According to SevenNet-0+D3(BJ) (machine-learned potential), the neutral N self-interstitial (N_i) in w-BN (36-atom cell, B-rich growth conditions) has a ΔEf of 8.72 eV.